ordered Mg$_{0.25}$Zn$_{0.75}$Ge$_{0.5}$Si$_{0.5}$O$_{3}$ in P1 by rigid-ion Morse (force field) => transverse speed of sound in a polycrystal 2.951 km/s, elastic Debye temperature 428.7 K
ordered HfS$_{1.5}$Se$_{0.5}$ in Pm, free-standing 2D crystal, number of layers: 1 by optB88-vdW => ionization energy 6.3 eV
Zr$_{3}$VIn$_{2}$C$_{2}$ (zirconium vanadium indium carbide) in P3m1, (11-20)-oriented surface, 8.1 Å slab by r2SCAN+D3(BJ)-ATM (remark: doubtful: it includes the strain energy of another functional's geometry) => surface energy 2.1 J/m²
intermetallic VPt$_{3}$ in Pm-3m, Hf atom occupying a Pt lattice site, 1 in every 24 substituted by DFT-r2SCAN => substitution energy -1.3 eV
AlGeTe$_{3}$ in P-31m by HISS => calculated smallest direct gap 2.030 eV, hole mass (harmonic mean over directions) 0.324 m_e
CdGeN$_{2}$(110) slab in I-42d, 8.6 Å slab by PET-OMat-S (machine-learned potential) => surface energy 1.4 J/m²
Hf2Ti2P5 in C2/m by DFT-HSE06 (remark: doubtful: it includes the strain energy of another functional's geometry) => energy of mixing from Ti4P5 and Hf4P5 in the I4/m structure 27.46 meV/atom
Ba$_{2}$NiTe$_{4}$O$_{10}$Cl$_{2}$ in P-1, N atom occupying an O lattice site (site 5 of 5), 1 in every 20 substituted by DD-RSH-CAM (remark: doubtful) => calculated widest gap near the Fermi level 2.980 eV
intermetallic Ti$_{2}$WNi(110) slab in P4/mmm, 8.8 Å slab by EAM (force field) => surface energy 1.8 J/m²
intermetallic ScPdGa, slab model of the (001) surface, ca. 8 Å thick by DFT-HSE06 => calculated band gap 0.0 eV
ordered MgS$_{0.5}$Te$_{0.5}$(110) slab in I-42d, 4.3 Å slab by DFT-HSE06 => mean distance to the nearest neighbour 2.451 Å, distance between the film's outermost nuclei 3.000 Å, shortest distance between two atoms 2.364 Å
Al6Ge5 in R-3c, As substituting for Ge (6-fold site), 1 in 30 by BEEF-vdW (remark: doubtful: it includes the strain energy of another functional's geometry) => substitution energy 0.2 eV
BaIrRhCu in R3m, (11-20) surface, 8.7 Å film by DFT (LDA) => density of states within about 0.2 eV of the Fermi level 1.064 states/eV per atom, largest spin moment on one atom 0.001 μB
intermetallic Y$_{3}$Cu$_{2}$Zn$_{4}$(001) slab in C2/m, 22.7 Å slab by HSE12s => density of states within about 0.2 eV of the Fermi level 0.679 states/eV per atom
intermetallic CaAu$_{2}$GaAl, slab model of the (100) surface, ~8 Å thick, outermost Al replaced by Mg by DFT-PBEsol => density of states within about 0.2 eV of the Fermi level 0.579 states/eV per atom
intermetallic Fe$_{2}$Ni$_{7}$ in P-31m, neutral Ni-on-Fe antisite, 27-atom cell, Ni-rich growth conditions by DFT-r2SCAN => formation energy -0.3 eV
intermetallic Nb$_{2}$CrCo in P4/mmm by DFT-PBEsol => bulk modulus 225 GPa
LiO$_{2}$ (lithium oxide) in Pbca, (100)-oriented surface, 7.7 Å slab by DFT-r2SCAN => work function 5.7 eV
LiH$_{2}$N in C2/c by GW (G0W0@r2SCAN) => calculated smallest direct gap 5.239 eV
LaPTe, slab model of the (010) surface, ~8 Å thick, indexed on the ordered crystal's axes by SCAN+rVV10 => calculated band gap 0.2 eV
Ta2AlC MAX phase in P63/mmc by DFT-PBEsol => lattice constant a 3.067 Å, lattice constant c 13.85 Å; vs lab value: a = 3.07, c = 13.8 Å (MAX phase)
PbSnSSe(10-10) slab in R-3m, 6.0 Å slab by HISS => calculated smallest direct gap 1.317 eV
Ti$_{4}$GaC$_{2}$S(11-20) slab in P-6m2, 6.2 Å slab by DFT-PBEsol => density of states within about 0.2 eV of the Fermi level 0.582 states/eV per atom
Sn$_{3}$Ge$_{2}$Si(100) slab in I-4m2, hydrogen-terminated film, 6.5 Å thick by HSEsol => electron affinity 3.3 eV
TiSnSe$_{4}$ (titanium tin selenide) in C2/m, free-standing 2D crystal, 4-layer stack by rVV10 => density of states within about 0.2 eV of the Fermi level 0.336 states/eV per atom
MnAu14Ge in Amm2, neutral Mn-on-Au antisite (site 6 of 7), 32-atom cell by HSE03 => density of states within about 0.4 eV of the Fermi level 0.299 states/eV per atom, spin polarisation near the Fermi level -0.42 %, net spin moment of the cell 13.3 μB, largest spin moment on one atom 4.586 μB
In2Te5(I) in Cc, Sn substituting for Te (site 1 of 5), 5% Sn by MVS => calculated widest gap near the Fermi level 1.035 eV, calculated gap between filled and empty levels 1.035 eV
InSnI3 in C2/m, (001) surface, 11.6 Å film by r2SCAN-L => ionization energy 5.5 eV
InP (indium phosphide), (110)-oriented surface, 10.4 Å slab by WC (remark: doubtful: it includes the strain energy of another functional's geometry) => surface energy 0.7 J/m²; vs lab value: surface energy = 0.86 J/m² (single crystal, (110) face, indentation bend fracture)
GdRu2Si2 in I4/mmm, Ga substituting for Si, 10% Ga by DFT-PBEsol => density of states within about 0.4 eV of the Fermi level 0.565 states/eV per atom, spin polarisation near the Fermi level -6.53 %, net spin moment of the cell 35.72 μB, largest spin moment on one atom 7.026 μB
InSnTe (indium tin telluride) in R-3m, free-standing 2D crystal, number of layers: 1 by SG4 => ionization energy 4.6 eV
intermetallic Ta$_{8}$W(100) slab in I4/mmm, 4.9 Å slab by DFT-r2SCAN => mean distance to the nearest neighbour 2.709 Å, distance between the film's outermost nuclei 2.838 Å, shortest distance between two atoms 2.694 Å